Simulation summary

We ran rev-vdW-DF2 on rhombohedral Ta4 Te10 Zr1 (R3m) and found that its density of states within about 0.4 eV of the Fermi level is 0.701 states/eV per atom.